formula, space group, method, remark, ΔHf [eV per atom], experiment
CdTe, P6_3/mmc, PBE+D3(BJ), doubtful: it includes the strain energy of another functional's geometry, -0.23, "CdTe (F-43m): formation enthalpy -92.5 kJ/mol (single crystal, 298 K)"
VTiSi2, Cmmm, LDA, -, -0.48, -
Ba2NbO6Sc, P4/mmm, r²SCAN, -, -3.37, -
Ba4O15PbTi5, P4/mmm, GGA-PBE, -, -2.93, -
ordered Cd0.75Zn0.25Se, Cmmm, GGA-PBEsol, -, -0.45, -
Co2Cu3Ni3, P4mm, SevenNet-0 (machine-learned potential), -, 0.05, -
GeMn3CoO7, P63, PBE+U, -, -1.88, -
ClCuLuN, P3m1, GGA-PBE, doubtful: it includes the strain energy of another functional's geometry, -0.99, -
Al2CuPt, P4mm, GGA-PBE, -, -0.57, -
ordered CdSe0.5Te0.5, Pmc2_1, GGA-PBEsol, -, -0.46, -
TaPbGe2, P-4m2, PW91, doubtful: it includes the strain energy of another functional's geometry, 0.66, -
NbTiSi4, F222, PET-OMat-S (machine-learned potential), -, -0.55, -